* Ag2GaBS4 (I-4), S on B's site, in the growth that favours it most: r2SCAN with HSE06 band edges formation energy with Fermi level in mid gap 2.64 eV
* orthorhombic Al5As3S3 (Pmm2, orthorhombic), Mg_{Al}, Wyckoff site 2g, x = 0, y = 0.35, z = 0.03, growth conditions minimizing the defect's E_form: r2SCAN with HSE06 band edges (remark: further charges may be stable) formation energy with Fermi level in mid gap 0.92 eV
* triclinic Sn(PF6)F (P1, triclinic), F_{i}, at the chemical potential limit most favorable to the defect: r2SCAN+rVV10 with HSE06 band edges formation energy with Fermi level in mid gap 1.48 eV
* half-Heusler ZrRhSb, O_{Sb}, at the chemical potential limit most favorable to the defect: r2SCAN with HSE06 band edges (remark: further charges may be stable) formation energy with Fermi level in mid gap 5.37 eV
* sperrylite (platinum diarsenide), Si_{As}, at the chemical potential limit most favorable to the defect: r2SCAN with HSE06 band edges formation energy with Fermi level in mid gap 0.20 eV
* monoclinic TlSbP2Se6 (P21, monoclinic), V_{Se}, lattice site 2a (0.09 0.7 0.23), growth environment most favourable for its incorporation: r2SCAN+rVV10 with HSE06 band edges (remark: further charges may be stable) formation energy with Fermi level in mid gap 0.58 eV
* tetragonal Ag2AlBS4 (I-4, tetragonal), V_{B}, at the chemical potential limit most favorable to the defect: r2SCAN with HSE06 band edges (remark: further charges may be stable) formation energy with Fermi level in mid gap 1.66 eV
* tetragonal In2TeSe4 (I4/m, tetragonal), F_{Se}, at the chemical potential limit most favorable to the defect: r2SCAN+rVV10 with HSE06 band edges formation energy with Fermi level in mid gap 1.24 eV